Calculated properties

δ-SnAu was studied in GGA-PBEsol, where its average DOS within approximately ±0.2 eV of the Fermi level equals 0.318 states/eV per atom and its mean magnitude of the group velocity on the Fermi surface equals 11.39 10⁵ m/s. Within r2SCAN+SOC, a (0001)-oriented surface of trigonal In3Ni2 (P-3m1) (5.4 Å film) is found to have an average DOS within approximately ±0.2 eV of the Fermi level of 0.684 states/eV per atom. Within GGA-PBEsol, a (100)-oriented surface of orthorhombic V2SeS (Pmmn) (8.0 Å film) is found to have an average DOS within approximately ±0.2 eV of the Fermi level of 1.091 states/eV per atom. Within GGA-PBEsol, a thin film exposing the (100) face of iridium(IV) oxide (IrO2) (about 9 Å thick) is found to have an average DOS within approximately ±0.2 eV of the Fermi level of 0.754 states/eV per atom. A (111)-oriented surface of L12 Ag3Mg (9.4 Å film) was studied in r2SCAN meta-GGA (remark: doubtful), where its average DOS within approximately ±0.2 eV of the Fermi level equals 0.343 states/eV per atom. Within DFT-LDA, the (0001) surface of 4H-Ag (P63/mmc) (7.0 Å film) (remark: doubtful: the k-mesh, or the interpolation on it, may be too coarse) is found to have an average DOS within approximately ±0.2 eV of the Fermi level of 0.308 states/eV per atom. A (010)-oriented surface of orthorhombic SnVNb2 (Ama2) (7.3 Å film) was studied in r2SCAN meta-GGA, where its average DOS within approximately ±0.2 eV of the Fermi level equals 1.009 states/eV per atom. Within GGA-PBEsol, a (100)-oriented surface of tetragonal SnMnCa (P4/nmm) (4.4 Å film) (remark: not the ground state) is found to have an average DOS within approximately ±0.2 eV of the Fermi level of 1.156 states/eV per atom, a DOS spin polarization near EF of -32.99 % and a highest spin moment of any atom of 3.564 μ_B. A (110)-oriented surface of tetragonal Al5NiPt2Ru2 (P4mm) (6.5 Å film) was studied in GGA-PBEsol, where its average DOS within approximately ±0.2 eV of the Fermi level equals 0.502 states/eV per atom. Within GGA-PBEsol, hexagonal molybdenum monophosphide (MoP) (P63/mmc) is found to have an average DOS within approximately ±0.2 eV of the Fermi level of 0.431 states/eV per atom and a mean magnitude of the group velocity on the Fermi surface of 5.969 10⁵ m/s. Within GGA-PBE, orthorhombic SnGe (Fmmm) is found to have an average DOS within approximately ±0.2 eV of the Fermi level of 0.397 states/eV per atom and a mean magnitude of the group velocity on the Fermi surface of 8.881 10⁵ m/s. Within r2SCAN+rVV10, a (001)-oriented surface of orthorhombic MnLaSi2 (Cmcm) (10.0 Å film) is found to have an average DOS within approximately ±0.2 eV of the Fermi level of 0.439 states/eV per atom, a DOS spin polarization near EF of -20.14 % and a highest spin moment of any atom of 3.165 μ_B.